formula & system & method & remark & result \\
\hline
clean tungsten (110) surface & reaction SiMe2(C2H4CF3)(NMe2) → C7H15F3NSi* + H* (by C-H scission; SiMe2(C2H4CF3)(NMe2) = (dimethylamino)dimethyl(3,3,3-trifluoropropyl)silane), lateral cell area 1.13 nm², under 10 Pa of gas & transition-state theory on optB88-vdW//r2SCAN+rVV10 & r2SCAN+rVV10 missed its lab check on sticking probabilities; assumes that the H is carried off & common logarithm of the net per-site reaction rate in s⁻¹ at 150 °C, competition from other reactions ignored 4.3; common logarithm of the net per-site reaction rate in s⁻¹ at 250 °C, competition from other reactions ignored 4.2; common logarithm of the net per-site reaction rate in s⁻¹ at 350 °C, competition from other reactions ignored 3.8; common logarithm of the net per-site reaction rate in s⁻¹ at 450 °C, competition from other reactions ignored 3.0 \\
clean TiSi$_{2}$(001) with the C54 structure & reaction [CH3O]* + Hf(NMe2)4 → NMe2* + [CH3O]Hf(NMe2)3 (Hf(NMe2)4 = tetrakis(dimethylamido)hafnium) at a full inhibitor layer of trimethoxy(propyl)silane (bound by Si(nPr)(OMe)3 → SiC5H13O2* + CH3O*; 1.3 per nm²), lateral cell area 1.57 nm², under 10 Pa of gas & transition-state theory on rev-vdW-DF2//r2SCAN+rVV10 & not checked against measurements; a higher saddle may lie on the way; an unconfirmed saddle; the separated products may be too high; the slab has a lower form; with estimated vibrations & common logarithm of the net per-site reaction rate in s⁻¹ at 150 °C, competition from other reactions ignored -14.6; common logarithm of the net per-site reaction rate in s⁻¹ at 250 °C, competition from other reactions ignored -13.2; common logarithm of the net per-site reaction rate in s⁻¹ at 350 °C, competition from other reactions ignored -12.2 \\
amorphous Al2O3 with 7.2 OH per nm² & reaction MoCl5 → MoCl4* + Cl* at a full inhibitor layer of benzotriazole (bound by benzotriazole + OH* → C6H4N3* + H2O; 3.6 per nm²), less one molecule per cell,, 1.11 nm² cell, gas at 10 Pa & transition-state theory on optB88-vdW//r2SCAN+rVV10 & not checked against measurements; a product has no bond to the surface, and might desorb; an unconfirmed saddle; one patch of a glass that a learned potential made; other bonds change too; the product can fall back, so it assumes a further step that takes 1 s; the slab has a lower form; with estimated vibrations & common logarithm of the net per-site reaction rate in s⁻¹ at 250 °C, competition from other reactions ignored 2.9; common logarithm of the net per-site reaction rate in s⁻¹ at 400 °C, competition from other reactions ignored 0.9; common logarithm of the net per-site reaction rate in s⁻¹ at 550 °C, competition from other reactions ignored -1.8 \\
amorphous HfO2 with 6.7 OH per nm² & reaction [C2H5S]* + HfCp(NMe2)3 → NMe2* + [C2H5S]Hf(C5H5)(NMe2)2 (HfCp(NMe2)3 = (cyclopentadienyl)tris(dimethylamido)hafnium) at a full inhibitor layer of ethanethiol (bound by EtSH + OH* → C2H5S* + H2O; 3.3 per nm²), 1.19 nm² cell, gas at 10 Pa & transition-state theory on ωB97M-V//r2SCAN+rVV10 & not checked against measurements; an unconfirmed saddle; one patch of a glass that a learned potential made; the separated products may be too high; with estimated vibrations & common logarithm of the net per-site reaction rate in s⁻¹ at 150 °C, competition from other reactions ignored -8.5; common logarithm of the net per-site reaction rate in s⁻¹ at 250 °C, competition from other reactions ignored -7.7; common logarithm of the net per-site reaction rate in s⁻¹ at 350 °C, competition from other reactions ignored -7.2 \\
amorphous TiO$_{2}$ with 4.1 OH per 100 Å² of surface & reaction Hacac → acac* + H* (by O-H scission; Hacac = acetylacetone (enol)), lateral cell area 1.46 nm², under 10 Pa of gas & transition-state theory on HSE06-D3(BJ)//r2SCAN+rVV10 & r2SCAN+rVV10 missed its lab check on sticking probabilities; no saddle was found; one patch of a glass that a learned potential made; the product can fall back, so it assumes a further step that takes 1 s & common logarithm of the net per-site reaction rate in s⁻¹ at 150 °C, competition from other reactions ignored -0.5; common logarithm of the net per-site reaction rate in s⁻¹ at 250 °C, competition from other reactions ignored -3.2; common logarithm of the net per-site reaction rate in s⁻¹ at 350 °C, competition from other reactions ignored -5.0; common logarithm of the net per-site reaction rate in s⁻¹ at 450 °C, competition from other reactions ignored -6.3 \\
clean ruthenium (0001) surface & reaction HexSH → C6H13S* + H* (by S-H scission; HexSH = hexanethiol), lateral cell area 1.01 nm², under 10 Pa of gas & transition-state theory on optB88-vdW//r2SCAN+rVV10 & r2SCAN+rVV10 missed its lab check on sticking probabilities; a lower path may exist; with estimated vibrations & common logarithm of the net per-site reaction rate in s⁻¹ at 150 °C, competition from other reactions ignored 4.4; common logarithm of the net per-site reaction rate in s⁻¹ at 250 °C, competition from other reactions ignored 4.3; common logarithm of the net per-site reaction rate in s⁻¹ at 350 °C, competition from other reactions ignored 4.3; common logarithm of the net per-site reaction rate in s⁻¹ at 450 °C, competition from other reactions ignored 4.3 \\
clean cobalt (0001) surface & reaction [C6H17N2Si]* + HfCl4 → Cl* + [C6H17N2Si]HfCl3* at a full inhibitor layer of bis(dimethylamino)dimethylsilane (bound by SiMe2(NMe2)2 → SiC6H17N2* + ½ H2; 0.7 per nm²), lateral cell area 1.47 nm², under 10 Pa of gas & transition-state theory on r2SCAN+rVV10 & not checked against measurements; from a constrained structure, not a true saddle; other bonds change too; the product can fall back, so it assumes a further step that takes 1 s; with estimated vibrations & common logarithm of the net per-site reaction rate in s⁻¹ at 150 °C, competition from other reactions ignored -9.0; common logarithm of the net per-site reaction rate in s⁻¹ at 250 °C, competition from other reactions ignored -6.2; common logarithm of the net per-site reaction rate in s⁻¹ at 350 °C, competition from other reactions ignored -5.0 \\
NH$_{2}$/NH$_{3}$-terminated AlN(0001), with NH$_{2}$ on 3/4 and NH$_{3}$ on 1/4 of the topmost Al atoms & reaction N-H* + Ru(dmpd)2 → N-Ru(dmpd)* + Hdmpd (Ru(dmpd)2 = bis(2,4-dimethylpentadienyl)ruthenium), lateral cell area 1.00 nm², under 10 Pa of gas & transition-state theory on r2SCAN+rVV10 & this method missed its lab check on sticking probabilities; a lower path may exist; an upper limit; the polar slab has an unscreened field & common logarithm of the net per-site reaction rate in s⁻¹ at 150 °C, competition from other reactions ignored -25.0; common logarithm of the net per-site reaction rate in s⁻¹ at 250 °C, competition from other reactions ignored -20.4; common logarithm of the net per-site reaction rate in s⁻¹ at 350 °C, competition from other reactions ignored -17.3; common logarithm of the net per-site reaction rate in s⁻¹ at 450 °C, competition from other reactions ignored -14.9 \\
amorphous SiO$_{2}$ with 4.1 OH per 100 Å² of surface & reaction O-H* + Ru(EtCp)(NC4H4) → O-Ru(NC4H4)* + EtCpH (Ru(EtCp)(NC4H4) = (ethylcyclopentadienyl)(pyrrolyl)ruthenium), lateral cell area 1.45 nm², under 10 Pa of gas & transition-state theory on r2SCAN+rVV10 & this method missed its lab check on sticking probabilities; a lower path may exist; an upper limit; one patch of a glass that a learned potential made; the adsorbed and transition states count from slightly different forms of the surface; the product can fall back, so it assumes a further step that takes 1 s; the reference surface relaxed to a lower form; the slab has a lower form; with estimated vibrations & common logarithm of the net per-site reaction rate in s⁻¹ at 150 °C, competition from other reactions ignored -18.7; common logarithm of the net per-site reaction rate in s⁻¹ at 250 °C, competition from other reactions ignored -14.3; common logarithm of the net per-site reaction rate in s⁻¹ at 350 °C, competition from other reactions ignored -11.6; common logarithm of the net per-site reaction rate in s⁻¹ at 450 °C, competition from other reactions ignored -9.7 \\
bare TiN(100) & reaction MeSH → SMe* + H* (by S-H scission, with the H going to the surface's N; MeSH = methanethiol), 1.16 nm² cell, gas at 10 Pa & transition-state theory on optB88-vdW//r2SCAN+rVV10 & r2SCAN+rVV10 missed its lab check on sticking probabilities; the product can fall back, so it assumes a further step that takes 1 s; with estimated vibrations & common logarithm of the net per-site reaction rate in s⁻¹ at 150 °C, competition from other reactions ignored -5.1; common logarithm of the net per-site reaction rate in s⁻¹ at 250 °C, competition from other reactions ignored -6.6; common logarithm of the net per-site reaction rate in s⁻¹ at 350 °C, competition from other reactions ignored -7.5; common logarithm of the net per-site reaction rate in s⁻¹ at 450 °C, competition from other reactions ignored -8.2 \\
a-Si$_{3}$N$_{4}$ with 4.3 NH$_{2}$/nm² and 4.3 NH/nm² & reaction [C5H7O2]* + Ru(dmbd)(CO)3 → [C5H7O2]Ru(dmbd)(CO)2* + CO (Ru(dmbd)(CO)3 = tricarbonyl(2,3-dimethylbutadiene)ruthenium) at a full inhibitor layer of acetylacetone (enol) (bound by Hacac + NH2* → C5H7O2* + NH3; 3.4 per nm²), less one molecule per cell,, lateral cell area 1.16 nm², under 10 Pa of gas & transition-state theory on ωB97M-V//r2SCAN+rVV10 & not checked against measurements; an unconfirmed saddle; its edge-sharing tetrahedra may be unusually reactive; one patch of a glass that a learned potential made; the slab has a lower form; with estimated vibrations & common logarithm of the net per-site reaction rate in s⁻¹ at 150 °C, competition from other reactions ignored -13.7; common logarithm of the net per-site reaction rate in s⁻¹ at 250 °C, competition from other reactions ignored -11.1; common logarithm of the net per-site reaction rate in s⁻¹ at 350 °C, competition from other reactions ignored -9.4 \\
amorphous MoO$_{3}$ with 4.1 OH/nm² (model of the native oxide on Mo) & reaction MoCl5 → MoCl4* + Cl* at a full inhibitor layer of 3-hexyne (bound by hexyne + H* → C6H11*; 2.7 per nm²), less one molecule per cell,, lateral cell area 1.46 nm², under 10 Pa of gas & transition-state theory on rev-vdW-DF2//r2SCAN+rVV10 & not checked against measurements; a product has no bond to the surface, and might desorb; one patch of a glass that a learned potential made; the product can fall back, so it assumes a further step that takes 1 s; the top may be a constrained point on the way into the layer; with estimated vibrations & common logarithm of the net per-site reaction rate in s⁻¹ at 250 °C, competition from other reactions ignored -1.3; common logarithm of the net per-site reaction rate in s⁻¹ at 400 °C, competition from other reactions ignored -4.4; common logarithm of the net per-site reaction rate in s⁻¹ at 550 °C, competition from other reactions ignored -6.3 \\